Simulation summary

Compound & Space group & Functional & Energy above hull [meV/atom] & Cohesive energy [eV/atom] & Density [g/cm³] & Formation energy with spin-orbit coupling [eV/atom] \\
\hline
rhombohedral Tl2CaHfO6 & R3, #146 & r2SCAN & 65 & 5.12 & 8.61 & -2.134 \\